Crystal	Space group	Theory	Mean separation ⟨d⟩ between palladium and its 4 closest neighbors [Å]
Ge1 Pd1 S2 Se1	No. 12	r2SCAN+rVV10	2.392